First-principles data

Within a collision-limit estimate on ωB97M(2)//PBE0-D3(BJ), the gas-phase reaction TaHF4 → TaF4 + H (remark: not checked against measurements) is found to have a log10 of an upper bound on the high-pressure rate constant in s⁻¹ at 200 °C of -15.2, a log10 of an upper bound on the high-pressure rate constant in s⁻¹ at 300 °C of -9.6 and a log10 of an upper bound on the high-pressure rate constant in s⁻¹ at 400 °C of -5.7.

the gas-phase reaction BHEt2 → BHEt + Et was studied in a collision-limit estimate on ωB97M-V//PBE0-D3(BJ) (remark: not checked against measurements), where its log10 of an upper bound on the high-pressure rate constant in s⁻¹ at 200 °C equals -27.0, its log10 of an upper bound on the high-pressure rate constant in s⁻¹ at 300 °C equals -18.7 and its log10 of an upper bound on the high-pressure rate constant in s⁻¹ at 400 °C equals -13.0.

the gas-phase reaction GaH3(CO) → GaH3 + CO was studied in a collision-limit estimate on ωB97M(2)//PBE0-D3(BJ) (remark: not checked against measurements), where its log10 of an upper bound on the high-pressure rate constant in s⁻¹ at 200 °C equals 12.7.

the gas-phase reaction TeHCl → TeCl + H was studied in a collision-limit estimate on CCSD(T)//PBE0-D3(BJ) (remark: not checked against measurements; spin-orbit coupling is treated only roughly), where its log10 of an upper bound on the high-pressure rate constant in s⁻¹ at 200 °C equals -12.8, its log10 of an upper bound on the high-pressure rate constant in s⁻¹ at 300 °C equals -7.8 and its log10 of an upper bound on the high-pressure rate constant in s⁻¹ at 400 °C equals -4.3.

Within a collision-limit estimate on CCSD(T)//PBE0-D3(BJ), the gas-phase reaction GeH3(CF3) → GeH2(CF3) + H (remark: not checked against measurements) is found to have a log10 of an upper bound on the high-pressure rate constant in s⁻¹ at 200 °C of -22.6, a log10 of an upper bound on the high-pressure rate constant in s⁻¹ at 300 °C of -15.6 and a log10 of an upper bound on the high-pressure rate constant in s⁻¹ at 400 °C of -10.7.

the gas-phase reaction Ir(nacnac)3 → Ir(nacnac)2 + nacnac (nacnac: N,N'-dimethyl-2,4-pentanediiminato) was studied in a collision-limit estimate on PBE0-D3(BJ) (remark: not checked against measurements), where its log10 of an upper bound on the high-pressure rate constant in s⁻¹ at 200 °C equals -14.6, its log10 of an upper bound on the high-pressure rate constant in s⁻¹ at 300 °C equals -8.0 and its log10 of an upper bound on the high-pressure rate constant in s⁻¹ at 400 °C equals -3.4.

Within a collision-limit estimate on CCSD(T)//PBE0-D3(BJ), the gas-phase reaction La(nPr)3 → La(nPr)2 + nPr (remark: not checked against measurements) is found to have a log10 of an upper bound on the high-pressure rate constant in s⁻¹ at 200 °C of -9.1, a log10 of an upper bound on the high-pressure rate constant in s⁻¹ at 300 °C of -3.8 and a log10 of an upper bound on the high-pressure rate constant in s⁻¹ at 400 °C of -0.1.

the gas-phase reaction B(SiH3)3 → B(SiH3)2 + SiH3 was studied in a collision-limit estimate on r2SCAN-D4//PBE0-D3(BJ) (remark: not checked against measurements), where its log10 of an upper bound on the high-pressure rate constant in s⁻¹ at 200 °C equals -17.1, its log10 of an upper bound on the high-pressure rate constant in s⁻¹ at 300 °C equals -11.0 and its log10 of an upper bound on the high-pressure rate constant in s⁻¹ at 400 °C equals -6.7.

the gas-phase reaction Cu(hfac)(PH3) → Cu(hfac) + PH3 (hfac: hexafluoroacetylacetonato) was studied in a collision-limit estimate on ωB97M-V//PBE0-D3(BJ) (remark: not checked against measurements), where its log10 of an upper bound on the high-pressure rate constant in s⁻¹ at 200 °C equals 1.0, its log10 of an upper bound on the high-pressure rate constant in s⁻¹ at 300 °C equals 3.7 and its log10 of an upper bound on the high-pressure rate constant in s⁻¹ at 400 °C equals 5.6.

Within a collision-limit estimate on ωB97M-V//PBE0-D3(BJ), the gas-phase reaction MoO2(Me-amd)2 → MoO2(Me-amd) + Me-amd (Me-amd: N,N'-dimethylacetamidinato) (remark: not checked against measurements; unsure, as CCSD(T) disagrees) is found to have a log10 of an upper bound on the high-pressure rate constant in s⁻¹ at 200 °C of -8.5, a log10 of an upper bound on the high-pressure rate constant in s⁻¹ at 300 °C of -3.4 and a log10 of an upper bound on the high-pressure rate constant in s⁻¹ at 400 °C of 0.2.

Within a collision-limit estimate on CCSD(T)//PBE0-D3(BJ), the gas-phase reaction SiH2(OMe2) → SiH2 + Me2O (remark: not checked against measurements) is found to have a log10 of an upper bound on the high-pressure rate constant in s⁻¹ at 200 °C of 8.1, a log10 of an upper bound on the high-pressure rate constant in s⁻¹ at 300 °C of 9.6 and a log10 of an upper bound on the high-pressure rate constant in s⁻¹ at 400 °C of 10.7.

Within a collision-limit estimate on r2SCAN-D4//PBE0-D3(BJ), the gas-phase reaction TeH(OtBu) → TeH + OtBu (remark: not checked against measurements; spin-orbit coupling is treated only roughly) is found to have a log10 of an upper bound on the high-pressure rate constant in s⁻¹ at 200 °C of -3.3, a log10 of an upper bound on the high-pressure rate constant in s⁻¹ at 300 °C of 0.3 and a log10 of an upper bound on the high-pressure rate constant in s⁻¹ at 400 °C of 2.9.

the gas-phase reaction La(hfac)3 → La(hfac)2 + hfac (hfac: hexafluoroacetylacetonato) was studied in a collision-limit estimate on PBE0-D3(BJ) (remark: not checked against measurements), where its log10 of an upper bound on the high-pressure rate constant in s⁻¹ at 200 °C equals -27.5, its log10 of an upper bound on the high-pressure rate constant in s⁻¹ at 300 °C equals -19.0 and its log10 of an upper bound on the high-pressure rate constant in s⁻¹ at 400 °C equals -12.9.

the gas-phase reaction TiCp2Cl2 → TiCp2Cl + Cl was studied in a collision-limit estimate on r2SCAN-D4//PBE0-D3(BJ) (remark: not checked against measurements), where its log10 of an upper bound on the high-pressure rate constant in s⁻¹ at 200 °C equals -18.2, its log10 of an upper bound on the high-pressure rate constant in s⁻¹ at 300 °C equals -12.0 and its log10 of an upper bound on the high-pressure rate constant in s⁻¹ at 400 °C equals -7.6.

the gas-phase reaction TeMe(OiPr) → TeMe + OiPr was studied in a collision-limit estimate on ωB97M(2)//PBE0-D3(BJ) (remark: not checked against measurements; spin-orbit coupling is treated only roughly), where its log10 of an upper bound on the high-pressure rate constant in s⁻¹ at 200 °C equals -6.4, its log10 of an upper bound on the high-pressure rate constant in s⁻¹ at 300 °C equals -2.0 and its log10 of an upper bound on the high-pressure rate constant in s⁻¹ at 400 °C equals 1.0.

the gas-phase reaction As(NMe2)3 → As(NMe2)2 + NMe2 was studied in a collision-limit estimate on ωB97M-V//PBE0-D3(BJ) (remark: not checked against measurements), where its log10 of an upper bound on the high-pressure rate constant in s⁻¹ at 200 °C equals -5.7, its log10 of an upper bound on the high-pressure rate constant in s⁻¹ at 300 °C equals -1.1 and its log10 of an upper bound on the high-pressure rate constant in s⁻¹ at 400 °C equals 2.0.

Within a collision-limit estimate on r2SCAN-D4//PBE0-D3(BJ), the gas-phase reaction SiH2(C2H4) → SiH2 + C2H4 (remark: not checked against measurements) is found to have a log10 of an upper bound on the high-pressure rate constant in s⁻¹ at 200 °C of -6.0, a log10 of an upper bound on the high-pressure rate constant in s⁻¹ at 300 °C of -1.8 and a log10 of an upper bound on the high-pressure rate constant in s⁻¹ at 400 °C of 1.1.

Within a collision-limit estimate on ωB97M(2)//PBE0-D3(BJ), the gas-phase reaction HfF4(OMe2) → HfF4 + Me2O (remark: not checked against measurements) is found to have a log10 of an upper bound on the high-pressure rate constant in s⁻¹ at 200 °C of 7.3, a log10 of an upper bound on the high-pressure rate constant in s⁻¹ at 300 °C of 9.1 and a log10 of an upper bound on the high-pressure rate constant in s⁻¹ at 400 °C of 10.3.

Within a collision-limit estimate on ωB97M-V//PBE0-D3(BJ), the gas-phase reaction ZnMe2(py) → ZnMe2 + pyridine (py: pyridine) (remark: not checked against measurements; at the collision or kT/h limit) is found to have a log10 of an upper bound on the high-pressure rate constant in s⁻¹ at 200 °C of 13.0.

Within a collision-limit estimate on PBE0-D3(BJ), the gas-phase reaction GaF3(NHMe2) → GaF3 + HNMe2 (remark: not checked against measurements) is found to have a log10 of an upper bound on the high-pressure rate constant in s⁻¹ at 200 °C of -0.9, a log10 of an upper bound on the high-pressure rate constant in s⁻¹ at 300 °C of 2.4 and a log10 of an upper bound on the high-pressure rate constant in s⁻¹ at 400 °C of 4.7.

Within a collision-limit estimate on ωB97M-V//PBE0-D3(BJ), the gas-phase reaction BiCl2Br → BiCl2 + Br (remark: not checked against measurements) is found to have a log10 of an upper bound on the high-pressure rate constant in s⁻¹ at 200 °C of -9.7, a log10 of an upper bound on the high-pressure rate constant in s⁻¹ at 300 °C of -5.1 and a log10 of an upper bound on the high-pressure rate constant in s⁻¹ at 400 °C of -1.9.

Within a collision-limit estimate on r2SCAN-D4//PBE0-D3(BJ), the gas-phase reaction ZnCl(dmae) → ZnCl + dmae (dmae: 2-dimethylaminoethoxo) (remark: not checked against measurements) is found to have a log10 of an upper bound on the high-pressure rate constant in s⁻¹ at 200 °C of -21.9, a log10 of an upper bound on the high-pressure rate constant in s⁻¹ at 300 °C of -14.7 and a log10 of an upper bound on the high-pressure rate constant in s⁻¹ at 400 °C of -9.7.

Within a collision-limit estimate on ωB97M-V//PBE0-D3(BJ), the gas-phase reaction SnF4(C2H4) → SnF4 + C2H4 (remark: not checked against measurements; a ligand is only loosely held) is found to have a log10 of an upper bound on the high-pressure rate constant in s⁻¹ at 200 °C of 12.6.

the gas-phase reaction SeMeBr → SeMe + Br was studied in a collision-limit estimate on r2SCAN-D4//PBE0-D3(BJ) (remark: not checked against measurements), where its log10 of an upper bound on the high-pressure rate constant in s⁻¹ at 200 °C equals -8.2, its log10 of an upper bound on the high-pressure rate constant in s⁻¹ at 300 °C equals -4.0 and its log10 of an upper bound on the high-pressure rate constant in s⁻¹ at 400 °C equals -1.1.